With r²SCAN, we obtain for pyrite-type GeN2 a magnetic moment per atom of 0.0 μ_B/atom.

Calculations on Sc6C2O3 (space group C2/m, monoclinic) with r²SCAN yield a magnetic moment per atom of 0.0 μ_B/atom.

Calculations on Cu2AgPS4 (space group Pmn21, orthorhombic) with HSE yield a magnetic moment per atom of 0.0 μ_B/atom.

With r2SCAN+rVV10, we obtain for SnZnCu2Te2Se2 (space group P1, triclinic) a magnetic moment per atom of 0.0 μ_B/atom.

Calculations on TbZnAl (space group P63/mmc) with r²SCAN (remark: 4f moments left out) yield a magnetic moment per atom of 0.0 μ_B/atom.

Calculations on Ca2LaN (space group P4/nmm) with r²SCAN (remark: the magnetic order is undecided) yield a magnetic moment per atom of 0.1 μ_B/atom.

With r2SCANh, we obtain for Ga4CdBaO8 (space group Imm2, orthorhombic) a magnetic moment per atom of 0.0 μ_B/atom.

Calculations on Ti2Cu2La2Ba2O11 (space group P4/mmm, tetragonal) with r²SCAN yield a magnetic moment per atom of 0.0 μ_B/atom.

With r²SCAN, we obtain for CsCl-type AlGd a magnetic moment per atom of 0.0 μ_B/atom.

With HSE06+D3, we obtain for Ga2Te5 (space group C2/m, monoclinic) a magnetic moment per atom of 0.0 μ_B/atom.

Calculations on ZrSi2O6 (space group C2/c, monoclinic) with r²SCAN yield a magnetic moment per atom of 0.0 μ_B/atom.

Calculations on CdTl2GeTe4 (space group I-42m, tetragonal) with HSEsol yield a magnetic moment per atom of 0.0 μ_B/atom.